HfAuCd2 (space group F-43m)
functional: SevenNet-l3i5 (machine-learned potential)
bulk elastic modulus: 111 GPa

ZrAuGe2 (space group #123)
functional: PET-MAD-S 1.6 (machine-learned potential)
bulk elastic modulus: 121 GPa

Hf5Co3 (space group P4/mmm)
functional: PBEsol
bulk elastic modulus: 154 GPa

chalcopyrite MgSnAs2
functional: PET-OMAD-S (machine-learned potential)
bulk elastic modulus: 49 GPa

V2Tl (space group #139)
functional: HSE06
bulk elastic modulus: 149 GPa

Ba2YO3F (space group P4/nmm)
functional: SevenNet-l3i5+D3(BJ) (machine-learned potential)
bulk elastic modulus: 76 GPa

Tl4InP3S3 (space group #25)
functional: PBEsol
bulk elastic modulus: 30 GPa

Cd2Zn3SSe4 (space group #160)
functional: PET-OMat-S+D3(BJ) (machine-learned potential)
bulk elastic modulus: 58 GPa

Pd3InC (space group #221)
functional: PBEsol
bulk elastic modulus: 192 GPa

Pt3Pd2 (space group P-3m1)
functional: HSE06
bulk elastic modulus: 236 GPa

LiTlI2 (space group #63)
functional: SevenNet-l3i5 (machine-learned potential)
remark: doubtful: the cell is unstable against strain in DFT
bulk elastic modulus: 15 GPa

MnFe2Co3 (space group #123)
functional: PBEsol
bulk elastic modulus: 213 GPa